Compound  Space group  Case  Functional  Calculated energy of the lowest unoccupied state relative to the highest occupied state [eV]
TiSnS2Se2  P3m1  neutral vacancy on the S sublattice (site 3 of 4), 48-atom cell  HSE06+D3(BJ)  0.000